DFT results

| Compound | Functional | Distance between the newly bonded Si and C atoms in the first product [Å] | Si-C Mayer BO (bond formed, product 1) | Hirshfeld charge of Si in the first product [e] | new Zn–C bond length in the second product [Å] | Mayer bond order of the second product's new zinc–carbon bond | q_Hirshfeld(Zn) in product 2 [e] |
|---|---|---|---|---|---|---|---|
| gas-phase ligand-exchange reaction SiH(CH2CH3)2(CH3) + Zn(C2H5)2 → SiH(CH2CH3)3 + Zn(C2H5)(CH3) | ωB97X-D3(BJ) | 1.88 | 1.08 | 0.34 | 1.94 | 1.01 | 0.48 |